| crystal | system | theory | remark | log10 of the first-order rate constant for reaction of the adsorbed species, in s⁻¹, at 250 °C |
|---|---|---|---|---|
| amorphous SiO2 with 4.1 OH per nm² | reaction phenol → OPh* + H* (by O-H scission, opening one of the surface's Si-O bonds), 1.45 nm² cell, gas at 10 Pa | transition-state theory on ωB97M-V//r2SCAN+rVV10 | r2SCAN+rVV10 missed its lab check on sticking probabilities; a lower path may exist; one patch of a glass that a learned potential made; the adsorbed and transition states count from slightly different forms of the surface; the slab has a lower form; with estimated vibrations | -2.1 |
| β-Si3N4(0001) with 6.0 OH/nm² and 6.0 NH/nm² | reaction O-[C3H9Si]* + Ru(EtCp)2 → O-Ru(EtCp)* + [C3H9Si]EtCp (Ru(EtCp)2 = bis(ethylcyclopentadienyl)ruthenium) at a full inhibitor layer of (dimethylamino)trimethylsilane (bound by SiMe3(NMe2) + H* → SiC3H9* + C2H7N; 2.0 per nm²), less one molecule per cell,, cell footprint 1.50 nm², gas pressure set to 10 Pa | transition-state theory on HSE06-D3(BJ)//r2SCAN+rVV10 | not checked against measurements; from a constrained structure, not a true saddle; the slab has a lower form; with estimated vibrations | -44.3 |
| amorphous Al2O3 with 7.2 OH per 100 Å² of surface | reaction TiCl4 → TiCl3* + Cl*, cell footprint 1.11 nm², gas pressure set to 10 Pa | transition-state theory on rev-vdW-DF2//r2SCAN+rVV10 | this method missed its lab check on sticking probabilities; an unconfirmed saddle; one patch of a glass that a learned potential made; other bonds change too; the saddle may be that of another motion; the slab has a lower form; with estimated vibrations | 8.8 |
| clean Ru(0001) | reaction [C6H13S]* + Hf(NMe2)4 → NMe2* + [C6H13S]Hf(NMe2)3 (Hf(NMe2)4 = tetrakis(dimethylamido)hafnium) at a full inhibitor layer of hexanethiol (bound by HexSH → C6H13S* + ½ H2; 5.7 per nm²), cell footprint 1.57 nm², gas pressure set to 10 Pa | transition-state theory on rev-vdW-DF2//r2SCAN+rVV10 | not checked against measurements; from a constrained structure, not a true saddle; with estimated vibrations | -65.8 |
| amorphous HfO2 with 6.7 OH per 100 Å² of surface | reaction AsH3 → AsH2* + H*, cell footprint 1.19 nm², gas pressure set to 10 Pa | transition-state theory on rev-vdW-DF2//r2SCAN+rVV10 | this method missed its lab check on sticking probabilities; one patch of a glass that a learned potential made; with estimated vibrations | -6.3 |